Calculated properties

| Crystal | Symmetry | Case | Functional | Remark | Result | observed |
|---|---|---|---|---|---|---|
| rocksalt magnesium selenide | Fm-3m, No. 225 | - | r2SCAN+D4 | - | average high-frequency dielectric constant 5.758; mean long-wavelength refractive index 2.400; ne − no 0.000 | electronic permittivity = 5.9 (rock salt), refractive index = 2.44 (rock salt, at 589 nm) |
| calcium metaplumbate | C2/m, No. 12 | - | EV93 | - | average high-frequency dielectric constant 4.699; mean long-wavelength refractive index 2.168 | - |
| Si4SeS5O2 | P1, No. 1 | - | r²SCAN | - | average high-frequency dielectric constant 4.213; mean long-wavelength refractive index 2.053 | - |
| RbHgScF6 | P312, No. 149 | - | LDA | - | average high-frequency dielectric constant 2.285; mean long-wavelength refractive index 1.512; ne − no -0.129 | - |
| aluminium niobate | Pnc2, No. 30 | - | AK13 | - | average high-frequency dielectric constant 4.606; mean long-wavelength refractive index 2.146 | - |
| PbTi2SnO6 | R3m | - | PBEsol | - | average high-frequency dielectric constant 7.638; mean long-wavelength refractive index 2.764 | - |
| Fr3CsBr4Cl4 | Amm2 | - | PBEsol | - | average high-frequency dielectric constant 3.353; mean long-wavelength refractive index 1.831 | - |
| Sn2SiN4 | P21/m | - | r²SCAN | - | average high-frequency dielectric constant 5.135; mean long-wavelength refractive index 2.266 | - |
| BaIn2O4 | P2_1/m, No. 11 | - | r²SCAN | - | average high-frequency dielectric constant 3.923; mean long-wavelength refractive index 1.981 | - |
| Li2LaLuTe4 | P2/m, No. 10 | - | r2SCAN+D3(BJ) | - | average high-frequency dielectric constant 7.305; mean long-wavelength refractive index 2.703 | - |
| Cs2TiBr4Cl2 | I4/mmm, No. 139 | - | r²SCAN | - | average high-frequency dielectric constant 3.357; mean long-wavelength refractive index 1.832 | - |
| Ca2ThS4 | Cmmm, No. 65 | - | PBEsol | - | average high-frequency dielectric constant 5.086; mean long-wavelength refractive index 2.255 | - |
| CsNa2SbSeS3 | Cm | - | SOGGA11 | - | average high-frequency dielectric constant 3.528; mean long-wavelength refractive index 1.878 | - |
| Ag3Al2GaS6 | P31m, No. 157 | - | PBEsol | - | average high-frequency dielectric constant 8.920; mean long-wavelength refractive index 2.987 | - |
| CaInAsO | P6_3mc, No. 186 | - | LDA | doubtful | average high-frequency dielectric constant 9.614; mean long-wavelength refractive index 3.101 | - |
| Bi2Se3 | P21/m | -4.5% biaxial strain in the (100) plane | PBEsol | doubtful | average high-frequency dielectric constant 16.84; mean long-wavelength refractive index 4.104 | unstrained Bi2Se3 (R-3m): electronic permittivity = 29 (in the basal plane, 298 K, free-carrier (Drude) part separated, infrared reflectance oscillator fit) |
| RbLi2Sb | Amm2, No. 38 | - | PBEsol | doubtful | average high-frequency dielectric constant 6.577; mean long-wavelength refractive index 2.565 | - |
| NaSr2AcTe2Se2 | P2/m, No. 10 | uniaxial [010] strain of +3%, laterally clamped | PBEsol | doubtful | average high-frequency dielectric constant 6.041; mean long-wavelength refractive index 2.458 | - |
| Ca2MgPAs | Cmc21 | - | r²SCAN | - | average high-frequency dielectric constant 7.419; mean long-wavelength refractive index 2.724 | - |
| LaYMo2N6 | Pm, No. 6 | -2.4% [001] uniaxial strain | PBEsol | doubtful | average high-frequency dielectric constant 8.104; mean long-wavelength refractive index 2.847 | - |
| Cs6AgAuO2 | P-6m2, No. 187 | - | PBEsol | - | average high-frequency dielectric constant 5.143; mean long-wavelength refractive index 2.268 | - |
| MgCuAgHfTe4 | I-4, No. 82 | - | r²SCAN | - | average high-frequency dielectric constant 7.925; mean long-wavelength refractive index 2.815 | - |
| Na3TiF7 | R3m | - | r²SCAN | - | average high-frequency dielectric constant 2.106; mean long-wavelength refractive index 1.451; ne − no 0.008 | - |
| RbScGeBr6 | P312 | - | LDA | - | average high-frequency dielectric constant 3.765; mean long-wavelength refractive index 1.940; ne − no -0.318 | - |